Calculated properties

r2SCAN molecular dynamics predicts that one impact of a neutral 25 eV Ar atom on Cl-terminated Si(111) (one Cl per surface Si atom) (normal incidence, impact parameter 1.72 Å to Cl (2.1 Å above the top) and 1.72 Å to Si (at the top), slab at 0 K, depths below the host's highest atom, negative above it) (remark: one trajectory, not a mean) has a slab kinetic energy at 210.6 fs of 8.84 eV, a slab kinetic energy at 252.2 fs of 9.29 eV and a slab kinetic energy at 672.5 fs of 6.04 eV.
r2SCAN molecular dynamics predicts that one impact of a neutral 25 eV Ar atom on clean MgO(100) surface (0° incidence (along the surface normal), flight line 1.09 Å from O and 1.11 Å from Mg in the top plane, slab temperature 0 K, depth = distance below the highest host atom, negative if above) (remark: the total energy wasn't well conserved; one trajectory, not a mean) has a slab kinetic energy at 1.2 fs of 0.00 eV, a slab kinetic energy at 7.1 fs of 0.00 eV, a slab kinetic energy at 13 fs of 0.00 eV, a slab kinetic energy at 19 fs of 0.04 eV, a slab kinetic energy at 25.5 fs of 1.34 eV and a slab kinetic energy at 28.7 fs of 4.33 eV.
r2SCAN molecular dynamics gives one impact of a neutral 50 eV Ar atom on bare (0001) surface of α-quartz SiO2, closed by siloxane bridges (incident along the normal, aimed at a point 0.1 Å from the highest Si atom, on a line that passes 1.57 Å from O at the top and 1.51 Å from O 0.1 Å below the top, slab at 0 K, depths below the host's highest atom, negative above it) (remark: one trajectory, not a mean) a slab kinetic energy at 0.8 fs of 0.00 eV, a slab kinetic energy at 5 fs of 0.00 eV, a slab kinetic energy at 9.2 fs of 0.01 eV, a slab kinetic energy at 13.6 fs of 0.41 eV, a slab kinetic energy at 18.9 fs of 10.68 eV and a slab kinetic energy at 20.1 fs of 16.86 eV.
r2SCAN molecular dynamics gives one impact of a neutral 25 eV F atom on bare Cu(111) (incident along the normal, aimed at a point 0.1 Å from the highest Cu atom, on a line that passes 0.10 Å from Cu at the top and 1.36 Å from Cu 2.1 Å below the top, slab at 0 K, depths below the host's highest atom, negative above it) (remark: the pseudopotentials make the closest collision's repulsion too low; one trajectory, not a mean) a slab kinetic energy at 575.2 fs of 3.76 eV.
r2SCAN molecular dynamics gives one impact of a neutral 25 eV Xe atom on bare Mo(110) (incident along the normal, on a line that passes 0.87 Å from Mo at the top and 0.84 Å from Mo 2.1 Å below the top, slab at 0 K, depths below the host's highest atom, negative above it) (remark: one trajectory, not a mean) a slab kinetic energy at 60.9 fs of 10.93 eV, a slab kinetic energy at 104.4 fs of 10.43 eV, a slab kinetic energy at 187.6 fs of 4.70 eV, a slab kinetic energy at 271.6 fs of 7.51 eV, a slab kinetic energy at 349.6 fs of 6.12 eV and a slab kinetic energy at 421.6 fs of 5.39 eV.
r2SCAN molecular dynamics predicts that one impact of a neutral 15 eV Ar atom on chlorinated monoclinic HfO2(-111), with 2.3 terminal Cl and 6.9 bridging Cl per nm² (incident along the normal, aimed at a point 0.1 Å from the middle of the widest gap between the top atoms, on a line that passes 0.14 Å from O 0.6 Å below the top and 1.89 Å from Hf 0.1 Å below the top, slab at 0 K, depths below the host's highest atom, negative above it) (remark: the total energy wasn't well conserved; one trajectory, not a mean) has a slab kinetic energy at 53.7 fs of 3.88 eV, a slab kinetic energy at 58.9 fs of 5.02 eV, a slab kinetic energy at 132.3 fs of 4.16 eV, a slab kinetic energy at 195.3 fs of 6.18 eV, a slab kinetic energy at 219.3 fs of 5.76 eV and a slab kinetic energy at 267.3 fs of 6.35 eV.
r2SCAN molecular dynamics gives one impact of a neutral 25 eV Ar atom on clean TiN(100) surface (θ_i = 0° from the normal, aim point 0.1 Å off the center of the widest top-layer gap, impact parameter b = 1.40 Å (top N) and 1.58 Å (top N), T_slab = 0 K, depth = 0 at the topmost host atom, positive downward) (remark: one trajectory, not a mean) a slab kinetic energy at 37.1 fs of 7.88 eV, a slab kinetic energy at 78.8 fs of 5.71 eV, a slab kinetic energy at 101.3 fs of 6.29 eV, a slab kinetic energy at 118.1 fs of 12.01 eV, a slab kinetic energy at 149.3 fs of 12.64 eV and a slab kinetic energy at 163.5 fs of 5.11 eV.
r2SCAN molecular dynamics gives one impact of a neutral 50 eV Ar atom on β-Si3N4(0001) surface with 6.0 OH/nm² and 6.0 NH/nm² (along the surface normal, aiming point 0.1 Å from the uppermost Si atom, trajectory missing O 1.2 Å above the top by 0.96 Å and H 1.1 Å above the top by 1.84 Å, 0 K slab, depth d > 0 below the host's highest atom, d < 0 above it) (remark: one trajectory, not a mean) a slab kinetic energy at 215.9 fs of 10.32 eV.
r2SCAN molecular dynamics predicts that one impact of a neutral 50 eV Ar atom on bare W(110) slab (impact at 55° to the surface normal on a slab at 0 K, incoming line at perpendicular distances of 1.26 and 1.01 Å from two uppermost W atoms, depth positive below the highest host atom and negative above) (remark: one trajectory, not a mean) has a slab kinetic energy at 74.8 fs of 4.89 eV, a slab kinetic energy at 115.4 fs of 3.14 eV and a slab kinetic energy at 157.4 fs of 3.28 eV.
r2SCAN molecular dynamics gives one impact of a neutral 15 eV Ar atom on unterminated amorphous InGaZnO4 (projectile launched perpendicular to the surface, aimed to miss oxygen 2.0 Å deep by 0.86 Å and zinc 2.0 Å deep by 1.02 Å, 0 K substrate, depths taken from the highest host atom, negative above it) (remark: the total energy wasn't well conserved; one trajectory, not a mean; a learned potential made the glass) a slab kinetic energy at 1.3 fs of 0.00 eV, a slab kinetic energy at 8.9 fs of 0.00 eV, a slab kinetic energy at 16.6 fs of 0.00 eV, a slab kinetic energy at 24.4 fs of 0.18 eV, a slab kinetic energy at 34.2 fs of 3.33 eV and a slab kinetic energy at 38.6 fs of 5.17 eV.